First-principles data

| crystal | space group | method | result |
|---|---|---|---|
| cubic silver(I) phosphate | - | r2SCAN | electronic permittivity 4.10; lowest optical vibration at Γ -30 cm⁻¹; highest vibration at Γ, with the longitudinal shift 1008 cm⁻¹ |
| kaolinite (Al₂Si₂O₅(OH)₄) | - | r2SCAN | electronic permittivity 2.47 |
| double perovskite Sr₂CdTeO₆ | - | r2SCAN | electronic permittivity 3.84; lowest optical vibration at Γ 87 cm⁻¹; highest vibration at Γ, with the longitudinal shift 723 cm⁻¹ |
| Si2N3H | Cmc21 | r2SCAN | electronic permittivity 3.62 |